{"compound": "vacant O site in amorphous In–Sn–Zn oxide (In:Sn:Zn = 3:1:2)", "system": "mean of the values at the individual sites", "method": "DFT-r2SCAN", "remark": "a learned potential made the glass; not checked against measurements; the RPA puts such levels lower in energy; some of its traps are shallow in r2SCAN, and may ionise in a larger cell; leaves out sites that trap nothing; at some sites another trap is over 1 eV lower", "(2+/0) thermodynamic transition level below the conduction band edge [eV]": -0.67, "E_CBM − ε(+2/0), with any energy-lowering hop made in each charge state [eV]": -0.73, "+2/0 thermodynamic charge-state transition level below the conduction band minimum, one site for both charges [eV]": -0.39}
{"compound": "oxygen interstitial (O_i) in a-In-Ga-Zn-O with In:Ga:Zn = 2:1:1", "system": "where, in charge state 0, a peroxide bond joins an O with 2.25 and 2.34 Å bonds to In and an O with 2.23, 2.29 and 2.30 Å bonds to In", "method": "HSE06 (relaxed in HSE06)", "remark": "a learned potential made the glass; not checked against measurements, and a related check on crystals missed; one site in one model; includes a lasting rearrangement of the glass", "(-/2-) thermodynamic transition level below the conduction band edge [eV]": 1.29, "(-/2-) thermodynamic transition level above the valence band edge [eV]": 0.91}
{"compound": "interstitial O in amorphous InGaZnO4 (cooled at 270 K/ps)", "system": "at a site where it rests at charge 0 as a peroxide ion, with O bonded to Ga at 2.05 Å, and O bonded to Zn at 1.98 Å, In at 2.28 Å, In at 2.29 Å", "method": "HISS", "remark": "a learned potential made the glass; not checked against measurements, and a related check on crystals missed; a single hole may be bound too weakly; one site in one model; includes a lasting rearrangement of the glass; a lower form of another sort isn't counted", "(-/2-) thermodynamic transition level below the conduction band edge [eV]": 1.86, "(-/2-) thermodynamic transition level above the valence band edge [eV]": 1.56}
{"compound": "F dopant at the O site of amorphous In-Ga-O with cation ratio In:Ga = 1:1", "system": "O position (host bonds before the defect: Ga 1.82 Å, In 2.03 Å, Ga 2.11 Å)", "method": "DD-PBE0", "remark": "a learned potential made the glass; not checked against measurements; one site in one model; one of its charges may have a lower form; the ion has left its site, so it's more like an interstitial near a neutral vacancy; includes a lasting rearrangement of the glass", "(+/-) thermodynamic transition level below the conduction band edge [eV]": -0.13}
{"compound": "interstitial H in amorphous In-Al-Zn oxide (In:Al:Zn = 3:1:2)", "system": "mean over sites", "method": "HSE06 (relaxed in HSE06)", "remark": "a learned potential made the glass; not checked against measurements; the RPA puts such levels lower in energy; some of its traps are shallow in r2SCAN, and may ionise in a larger cell", "(+/-) thermodynamic transition level below the conduction band edge [eV]": -0.57, "E_CBM − ε(+1/-1), with any energy-lowering hop made in each charge state [eV]": -0.58}